DFT results

| crystal | space group | method | room-temperature resistivity [μΩ-cm] |
|---|---|---|---|
| intermetallic LaYAgMg | P4mm | DFT-PBEsol | 58 |
| intermetallic InAu5Al | P4/mmm | DFT-r2SCAN | 13 |